First-principles data

Within r2SCAN + SOC, hole carriers in monoclinic InTaP2O8 (No. 12) is found to have an absolute Seebeck coefficient S(T = 300 K) at doping level N = 1e+18 cm⁻³ of 732 μV K⁻¹, an absolute Seebeck coefficient S(T = 300 K) at doping level N = 1e+19 cm⁻³ of 534 μV K⁻¹, an absolute Seebeck coefficient S(T = 300 K) at doping level N = 1e+20 cm⁻³ of 337 μV K⁻¹ and an absolute Seebeck coefficient S(T = 300 K) at doping level N = 1e+21 cm⁻³ of 150 μV K⁻¹.

Within r2SCAN+rVV10, AgScTe2 (P-3m1) (remark: without LO-TO splitting) is found to have a maximum zone-center phonon frequency (no LO-TO splitting) of 233 cm⁻¹.